First-principles data

formula & space group & system & functional & remark & net spin moment [μ_B/atom] \\
\hline
Mg2HfZrCo2Ga2 & P-4m2 & on the lattice of Mg2HfZrRh2Ga2 & BLYP & - & 0.21 \\
Eu2H3Br & P-3m1 & - & revPBE0 & - & 2.33 \\
C$_{20}$H$_{16}$Br$_4$FeS$_8$Se$_8$ & P$\bar{1}$, No. 2 & -2.4% biaxial strain in the (010) plane & r²SCAN & - & 0.08 \\
VNbGe₂ & P6̄m2, hexagonal & at 5 GPa & GGA-PBEsol & - & 0.39 \\
Co$_5$Zr & F$\bar{4}$3m, No. 216 & - & r²SCAN & - & 1.28 \\
NiPt$_2$Y & P4/mmm, No. 123 & - & WC & - & 0.10 \\
CuFeBr2I2 & P1 & -1% biaxial strain in the (010) plane & HSE & - & 0.00 \\
SbNiF$_6$ & R$\bar{3}$, No. 148 & at 1.5 GPa & r²SCAN & - & 0.14 \\
SnVW$_2$Se$_8$ & P3m1, No. 156 & - & rev-vdW-DF2 & - & 0.08 \\
Pb$_4$Fe$_4$LaCa & P4/mmm, No. 123 & - & PBEsol+SOC & - & 1.06 \\
Co$_7$Al$_2$Ru$_3$ & P3m1, No. 156 & - & GGA-PBEsol & doubtful & 0.64 \\
CuNiCo & P3m1, No. 156 & at 12 GPa & optB88-vdW & - & 0.66 \\
MoBaH$_6$ & R$\bar{3}$m, No. 166 & - & GGA-PBEsol & - & 0.28 \\
V4Se7S & P3m1 & spins alternating (0001) planes & HSE06+D3(BJ) & doubtful: the run may have ended in a false, metastable or unconverged electronic or spin state & 0.02 \\
CoMo$_2$Ti & Imm2, No. 44 & spins parallel & LDA & - & 0.22 \\
NiPtFe$_3$Mn & Pmm2, No. 25 & at 5 GPa & SOGGA & doubtful & 0.93 \\
WMoBaO$_6$ & P312, No. 149 & - & GGA-PBEsol & - & 0.22 \\
Ti5Ru3 & Im-3m & - & r²SCAN & - & 0.35 \\
YTiGe & I4/mmm & - & r²SCAN & - & 0.61 \\
Al$_2$Ni$_5$U & I4/mmm, No. 139 & - & HSE & - & 0.25 \\
VPtSe₃Te & Cm, monoclinic & +3% (100) biaxial strain, out-of-plane dimension fixed & HSE06+D3(BJ) & - & 0.17 \\
Co$_4$UB & P6/mmm, No. 191 & - & GGA-PBEsol & doubtful & 0.13 \\
MoNa$_2$F$_6$ & P$\bar{3}$1m, No. 162 & - & LDA & - & 0.22 \\
Fe13Ga3 & Amm2 & - & WC & - & 1.85 \\
NiO & R$\bar{3}$m, No. 166 & +0.75% uniaxial strain along [1-100] & HSE & - & 0.00 \\
MnCrAs$_2$ & Pmn2$_1$, No. 31 & +0.5% biaxial strain in the (100) plane & r²SCAN & - & 1.06 \\
CoVHfSi$_2$ & I$\bar{4}$m2, No. 119 & on the lattice of HfZrCoSi2 & r²SCAN & - & 0.78 \\
Mn$_3$Si$_2$ & R$\bar{3}$m, No. 166 & - & r²SCAN & - & 1.03 \\
double perovskite NiMoBa$_2$O$_6$ & Fm$\bar{3}$m, No. 225 & - & r²SCAN & not the ground state & 0.20 \\
NiPtF$_2$ & R$\bar{3}$m, No. 166 & +2.4% biaxial strain in the (0001) plane & rev-vdW-DF2 & - & 0.51 \\
Fe$_3$As$_2$O$_8$ & P$\bar{1}$, No. 2 & -1% biaxial strain in the (001) plane & GGA-PBEsol & - & 0.92 \\
MoV$_2$Se$_4$Te$_2$ & P3m1, No. 156 & - & rVV10 & - & 0.21 \\